Computed values

Crystal & Space group & Theory & Result \\
\hline
C$_{18}$H$_{30}$N$_4$O$_8$S$_2$ & P$\bar{1}$ & r2SCAN+rVV10 & electrons per atom (filled shells, C 2p) 2.7; band centre from the valence band top (filled shells, C 2p) -5.47 eV; electrons per atom (filled shells, H 1s) 0.6; band centre from the valence band top (filled shells, H 1s) -5.62 eV; electrons per atom (filled shells, O 2p) 4.7; band centre from the valence band top (filled shells, O 2p) -3.34 eV \\
NiCu5Ga2 & Pbam & DFT (r2SCAN) & electrons per atom (filled shells, Ga 4p) 2.7; band centre from the Fermi level (filled shells, Ga 4p) -4.26 eV \\